Computed values

We ran r²SCAN on a (101)-oriented surface of tetragonal Ag₂GaBSe₄ (I4̄, no. 82) (Se-terminated, with Ga beneath and, on the other side, Ag-terminated, with Se and Ag beneath) and found that its mean surface energy is 0.39 J/m² and its mean tensile surface stress averaged over directions is -0.2 N/m.

We ran DD-RSH-CAM on a substitutional Zn impurity at the Al site in AlN (remark: further charges may be stable) and found that its zero phonon line (electron capture at charge 0) is 4.91 eV, its relaxation energy (electron capture at charge 0) is 0.89 eV, its mean phonon energy (electron capture at charge 0) is 70 meV, its lower bound on the Huang Rhys factor (electron capture at charge 0) is 12.6, its classical barrier to nonradiative capture (electron capture at charge 0) is 4.55 eV and its emission peak if radiative (electron capture at charge 0) is 4.02 eV.

When a substitutional N impurity at the S site in monoclinic PdGeSeS₂ (C2/m, no. 12) (4i position, fractional coordinates 0.13, 0, 0.96) is calculated with r²SCAN+rVV10 with HSE06 band edges, the transition level above valence band (0/-1) is 0.79 eV and the transition level below conduction band (0/-1) is 1.25 eV.

When copper dissolved at low concentration in orthorhombic NbNiP (Pnma, no. 62) is calculated with r²SCAN (remark: it replaces Ni; with a chemical potential of -0.52 eV for the replaced atom), the heat of solution from its element is 0.63 eV.